First-principles data

## tetragonal perovskite barium titanate, Na_i defect
r²SCAN with HSE06 band edges results
remark: the perfect host is probably unstable at 0 K; a lower state may be missing
upper limit of the stable charge-state range: 1 e
lower end of the stable charge-state range: 0.00 e